HSE06 predicts that Ga₄La₃Pd₄ [Immm] (same cell size and shape as La₃Pd₄Si₄) has a calculated energy band gap of 0.00 eV.